Calculated properties

Calculations on the reaction N(surface) + 3 HF(g) → 3 F(surface) + NH3(g) on rearranged F,NH-containing a-Si₃N₄ surface after replacement of 5.2 N per nm² by 3 F per N (A = 1.16 nm² per surface cell) with r2SCAN+rVV10 (remark: not checked against measurements; a rebuilt layer, which a real surface needn't reach; its edge-sharing tetrahedra may be unusually reactive; one patch of a glass that a learned potential made) yield an interval-averaged reaction energy (coverage from 3.4/nm² to the current coverage) of -3.61 eV.
With HSE06, we obtain for a Sr-for-Hf substitution adjacent to a W-for-Hf substitution in monoclinic hafnium oxide (P2₁/c) (-1 charge state, S = 1/2, symmetry close to C1) a total spin population on the Hf atoms of 0.03 electrons, a total spin population on the O atoms of 0.23 electrons, a total spin population on the Sr atoms of 0.00 electrons and a total spin population on the W atoms of 0.74 electrons.
With HSE06 on r2SCAN geometries, we obtain for Ge on As's site at the Ga core of the Lomer edge dislocation in GaAs (F-43m) (Burgers vector 1/2⟨110⟩, line along ⟨110⟩, glide plane (001), core structure: 5/7 ring, one defect per 16.0 Å of line) (remark: not checked against measurements; the crystal between the cell's cores is strongly sheared) a most stable charge state at the dislocation core with the Fermi level 47% of the way up the gap of -1 e and a stable q (bulk site, EF 47% of the way from VBM to CBM) of -1 e.
With r2SCAN, we obtain for Mg on In's site next to a vacancy of P in zinc-blende InP (F-43m) (in its lowest form at each charge) a trap level Et − Ev (2+/0) of 0.16 eV, a pressure dependence of the (+2/0) level above EV, d(ET − EV)/dP of -109 meV/GPa and a pressure coefficient of the energy separation from the (+2/0) level up to the CBM of 194 meV/GPa.
Calculations on gaseous SO2F2 (name: sulfuryl fluoride) with binary-encounter-Bethe (BEB) theory on G0W0 levels//ωB97X-D3(BJ) (remark: not checked against measurements) yield a total ionization cross section at an incident electron energy of 200 eV of 6.56 Å², a total ionization cross section at an incident electron energy of 500 eV of 4.30 Å² and a total ionization cross section at an incident electron energy of 1000 eV of 2.72 Å².
With RPBE, we obtain for diffusion of the Co self-interstitial along the coincidence interface of Si-terminated CoSi2(111) with N-terminated WC-type TaN(0001) (surface cell ratio 7:12, misorientation 10.9°, ε1 = -2.2% and ε2 = -2.2% in TaN) (remark: the same calculation in r2SCAN missed its lab check; an idealized interface; not relaxed in its magnetic state; a lower structure may exist; the clean interface may be only metastable) an Em along [1̄01] of 1.41 eV, an Em along [12̄1] of 1.41 eV, a minimum migration barrier over directions, relative to the bulk value of -0.91 eV and a migration barrier in the easiest direction minus the bulk's, plus the segregation energy of -1.02 eV.
With rev-vdW-DF2, we obtain for Ni(cyclo[CCHCHCHCH])(NO) adsorbed on Ni/Si-terminated NiSi(010) (axes b < a < c) (remark: an adsorbate's ring lies on the surface, and has nearly left its metal) a net adsorbate charge (Bader partitioning of the electron density) of -2.81 e, a ΔWF on adsorption, 1.16 nm² per adsorbate of -0.45 eV and a wavenumber of the stiffest harmonic adsorbate mode of 3131 1/cm.
Calculations on the etch step (*CH2)(*O)2SiF + CH3F(g) → (*CH2)(*O)SiF2 + *OCH3 (CH3F breaking the Si-O back bond; CH2 in place of one of the site's O neighbours) on hydroxylated (101) face of α-cristobalite (SiO₂) bearing 4.9 Q³ silanols per nm² (1.63 nm² slab model) with r2SCAN+rVV10 (remark: charges from the smooth valence density) yield an overall Bader (AIM) charge on the atoms of gas-phase origin at the TS geometry of -0.15 e and a Bader charge summed over all atoms from the incoming gas in the adsorbed-product configuration of -0.28 e.